First-principles data

Q: What does HSE06+rVV10 on r²SCAN+rVV10 geometries give for one In adatom on free-standing graphene with an isolated C vacancy at a biaxial tensile strain of 4% (remark: the same calculation in r2SCAN+rVV10 missed its lab check)?
A: The depth of the deepest binding site below the free-atom energy (positive if bound) is 3.17 eV, the penetration transition-state energy vs. free atom is -2.40 eV, the energy at the most stable site relative to an adatom on the pristine sheet is -1.87 eV and the energy at the through-sheet saddle point with respect to an adatom on the defect-free sheet is -1.10 eV.

Task: estimate the RPBE on rescaled r²SCAN geometries result for the Pt-O pair (Pt on Ni's site and O off-centre on a vacant Ni site) in NiSi (Pnma) (MnP type structure, 96-site supercell, 2.84 Å apart, on lattice sites 2.65 Å apart, sharing 1 host neighbour, O beside 3 Si) (remark: not checked against measurements; may include binding to the vacancy beside O; the interaction reaches far, so further shells and periodic images may matter).
Answer: binding energy (positive for attraction) 0.087 eV

Task: estimate the r²SCAN+rVV10 result for Re single atom + V_Se(top) + V_Se(bottom), nearest pair, in free-standing 1T-PtSe2 monolayer (remark: this method missed its lab check; a lower state that displaces an atom of the sheet isn't counted).
Answer: depth of the deepest binding site below the free-atom energy (positive if bound) 5.62 eV and relative energy of the deepest site (zero: Re atom in its bulk) 2.34 eV

Task: estimate the PBEsol on rescaled r²SCAN geometries result for the Ti-Cl pair (Ti on Mo's site and Cl on Mo's site) in Mo (Im-3m) (108-site supercell, 4.15 Å apart, on lattice sites 4.46 Å apart, sharing 2 host neighbours) (remark: the same calculation in r2SCAN missed its lab check on indium's pairs in Cu and Ag).
Answer: binding energy (positive for attraction) 0.007 eV

Task: estimate the RPBE on rescaled r²SCAN geometries result for the C-H interstitial pair in ruthenium monoaluminide (Pm-3m, cubic) (CsCl prototype, 108-site cell, d = 3.72 Å, non-overlapping host neighbour shells, C neighbours: 2 Al + 4 Ru, H neighbours: 2 Ru + 2 Al) (remark: not checked against measurements).
Answer: binding energy (positive for attraction) 0.010 eV

Task: estimate the r²SCAN+rVV10 result for one Pb atom on a free-standing trigonal-prismatic (1H) WSe2 monolayer with two adjacent Se top-bottom pairs missing (remark: this method missed its lab check).
Answer: depth of the deepest binding site below the free-atom energy (positive if bound) 3.49 eV, penetration transition-state energy vs. free atom -1.22 eV, relative energy of the deepest site (zero: Pb atom in its bulk) -0.38 eV, E_f of the penetration transition state (μ_Pb = bulk Pb) 1.88 eV, energy at the most stable site relative to an adatom on the pristine sheet -2.56 eV and energy at the through-sheet saddle point with respect to an adatom on the defect-free sheet -0.29 eV

Q: What does RPBE on rescaled r²SCAN geometries give for the substitutional Al-Co pair (both on Cu sites) in copper (Fm-3m, cubic) (108-site supercell, pair separation 3.57 Å, lattice-site separation 3.57 Å, 4 common host neighbors) (remark: the same calculation in r2SCAN missed its lab check on indium's pairs in Cu and Ag)?
A: The binding energy (positive for attraction) is 0.017 eV.

Q: What does rev-vdW-DF2 on r²SCAN+rVV10 geometries give for one Hf atom on free-standing monolayer 1H-MoS2 with Re in place of one Mo (remark: the same calculation in r2SCAN+rVV10 missed its lab check; a lower state that displaces an atom of the sheet isn't counted)?
A: The depth of the deepest binding site below the free-atom energy (positive if bound) is 4.33 eV and the energy at the most stable site relative to an adatom on the pristine sheet is -1.71 eV.

Q: What does rev-vdW-DF2 on r²SCAN+rVV10 geometries give for one Ta atom on free-standing pristine monolayer 1H-WSe2, at 2% biaxial tension (remark: the same calculation in r2SCAN+rVV10 missed its lab check)?
A: The depth of the deepest binding site below the free-atom energy (positive if bound) is 4.52 eV.

Task: estimate the rev-vdW-DF2 on r²SCAN+rVV10 geometries result for single Sr atom on free-standing monolayer 1H-WS2 with a V_WS6 vacancy complex (one W and its six S neighbours missing) (remark: the same calculation in r2SCAN+rVV10 missed its lab check; the empty opening is metastable).
Answer: depth of the deepest binding site below the free-atom energy (positive if bound) 5.28 eV, penetration transition-state energy vs. free atom -4.51 eV, energy at the most stable site relative to an adatom on the pristine sheet -4.43 eV and energy at the through-sheet saddle point with respect to an adatom on the defect-free sheet -3.65 eV

Q: What does HSE06+rVV10 on r²SCAN+rVV10 geometries give for Pt on free-standing pristine 1L 1H-WSe2 under +6% biaxial strain (tensile) (remark: the same calculation in r2SCAN+rVV10 missed its lab check)?
A: The depth of the deepest binding site below the free-atom energy (positive if bound) is 4.45 eV and the penetration transition-state energy vs. free atom is -2.76 eV.

Task: estimate the r²SCAN+rVV10 result for one Sr atom on free-standing monolayer 1T-HfSe2 with one Se vacancy in the upper face (remark: this method missed its lab check).
Answer: depth of the deepest binding site below the free-atom energy (positive if bound) 3.39 eV, relative energy of the deepest site (zero: Sr atom in its bulk) -1.41 eV and energy at the most stable site relative to an adatom on the pristine sheet 0.07 eV

Q: What does PBEsol on rescaled r²SCAN geometries give for the Ti–Ti solute pair (both atoms on Co lattice sites) in cobalt metal (Fm-3m, cubic) (108 atoms in the defect-free supercell) (remark: the same calculation in r2SCAN missed its lab check on indium's pairs in Cu and Ag)?
A: The Eb of the most stable configuration found (Eb > 0 for attraction) is 0.052 eV.

Q: What does r2SCAN meta-GGA give for interstitial N paired with Mo substituting for Ru in ruthenium metal (P63/mmc, hexagonal) (96-site supercell, pair separation 2.02 Å, 4 common host neighbors, N coordinated by 5 Ru) (remark: not checked against measurements)?
A: The binding energy (positive for attraction) is 0.423 eV.

Task: estimate the RPBE on rescaled r²SCAN geometries result for interstitial H paired with Si substituting for Al in aluminium (Fm-3m, cubic) (108 atoms in the defect-free supercell) (remark: not checked against measurements).
Answer: Eb of the most stable configuration found (Eb > 0 for attraction) 0.005 eV

Q: What does HSE06-D3(BJ) on r²SCAN+rVV10 geometries give for one F atom on free-standing graphene with a divacancy whose 4 rim atoms each carry one H (remark: barely checked against measurements)?
A: The energy released on binding the free atom at its most stable site is 2.38 eV, the adsorption energy vs ½ F2 at the lowest-energy site is -1.62 eV and the energy relative to an adatom on the pristine sheet, at its deepest site is -1.14 eV.

Q: What does r²SCAN+rVV10 give for one Zr atom on defect-free freestanding single-layer 1T-HfSe2 (remark: this method missed its lab check; may not be converged)?
A: The depth of the deepest binding site below the free-atom energy (positive if bound) is 4.48 eV, the penetration transition-state energy vs. free atom is -2.41 eV, the relative energy of the deepest site (zero: Zr atom in its bulk) is 1.48 eV and the E_f of the penetration transition state (μ_Zr = bulk Zr) is 3.55 eV.

Task: estimate the HSE06+rVV10 on r²SCAN+rVV10 geometries result for one Nb atom on suspended graphene with a V2 defect whose 4 dangling-bond atoms are exchanged alternately for N and O (remark: the same calculation in r2SCAN+rVV10 missed its lab check).
Answer: depth of the deepest binding site below the free-atom energy (positive if bound) 6.33 eV, penetration transition-state energy vs. free atom -3.51 eV, energy at the most stable site relative to an adatom on the pristine sheet -5.13 eV and energy at the through-sheet saddle point with respect to an adatom on the defect-free sheet -2.31 eV

Q: What does RPBE on r²SCAN+rVV10 geometries give for isolated Mg atom on substrate-free 1H-MoTe2 single layer with a through-thickness Te divacancy, one Te atom missing from each face at the same lateral site (remark: the same calculation in r2SCAN+rVV10 missed its lab check; at its deepest site the atom has taken the place of one Mo, which it pushed off)?
A: The depth of the deepest binding site below the free-atom energy (positive if bound) is 0.57 eV and the energy at the most stable site relative to an adatom on the pristine sheet is -0.56 eV.

Q: What does HSE06-D3(BJ) on r²SCAN+rVV10 geometries give for a lone F atom on a substrate-free monolayer of hexagonal BN with one vacant N site (the relaxed defect's faces differ, one named the top side) (remark: barely checked against measurements)?
A: The energy released on binding the free atom at its most stable site is 6.59 eV, the adsorption energy vs ½ F2 at the lowest-energy site is -5.83 eV and the energy relative to an adatom on the pristine sheet, at its deepest site is -5.50 eV.

Task: estimate the r²SCAN+rVV10 result for one Re atom on a free-standing octahedral (1T) SnS2 monolayer missing one S atom from its upper face (remark: this method missed its lab check; a lower state that displaces an atom of the sheet isn't counted).
Answer: depth of the deepest binding site below the free-atom energy (positive if bound) 5.66 eV, relative energy of the deepest site (zero: Re atom in its bulk) 2.30 eV and energy at the most stable site relative to an adatom on the pristine sheet -0.94 eV

Q: What does rev-vdW-DF2 on r²SCAN+rVV10 geometries give for one Cd adatom on free-standing monolayer h-BN with a four-atom hole (one N and its three neighbours) whose 6 rim atoms are replaced by O (remark: the same calculation in r2SCAN+rVV10 missed its lab check)?
A: The depth of the deepest binding site below the free-atom energy (positive if bound) is 0.15 eV, the penetration transition-state energy vs. free atom is 1.75 eV, the energy at the most stable site relative to an adatom on the pristine sheet is -0.01 eV and the energy at the through-sheet saddle point with respect to an adatom on the defect-free sheet is 1.88 eV.

Q: What does HSE06-D3(BJ) on r²SCAN+rVV10 geometries give for one Si atom on free-standing graphene with a six-atom hole (one ring) whose 6 rim atoms each carry one F (remark: barely checked against measurements; a lower state that displaces an atom of the sheet isn't counted)?
A: The energy released on binding the free atom at its most stable site is 1.41 eV and the energy relative to an adatom on the pristine sheet, at its deepest site is -0.87 eV.

Q: What does r²SCAN+rVV10 give for one Cd atom on free-standing monolayer 1H-WSe2 with a vacancy of one W and three of its Se neighbours (cut from the upper face) (remark: this method missed its lab check)?
A: The depth of the deepest binding site below the free-atom energy (positive if bound) is 1.23 eV, the penetration transition-state energy vs. free atom is -0.80 eV, the relative energy of the deepest site (zero: Cd atom in its bulk) is 0.10 eV, the E_f of the penetration transition state (μ_Cd = bulk Cd) is 0.53 eV, the energy at the most stable site relative to an adatom on the pristine sheet is -1.01 eV and the energy at the through-sheet saddle point with respect to an adatom on the defect-free sheet is -0.58 eV.